Computed values

CoCuAl3 (P3m1), Pt substituting for Cu, 1 in 6 | PBEsol | density of states within about 0.4 eV of the Fermi level: 0.337 states/eV per atom